Within PBE+U, iron antimonate (F222, orthorhombic) is found to have a highest spin magnetic moment among all atomic sites of 4.225 Bohr magnetons.
SrCo₂HfO₆ (R-3c, rhombohedral) was studied in r2SCAN, where its highest spin magnetic moment among all atomic sites equals 2.920 Bohr magnetons.
Sb2Sr2CaFe2O8 (I4/mmm) was studied in optB86b-vdW+U, where its highest spin magnetic moment among all atomic sites equals 3.619 Bohr magnetons.
HfMoTi₂O₈ (P422, tetragonal) was studied in PBE, where its highest spin magnetic moment among all atomic sites equals 1.590 Bohr magnetons.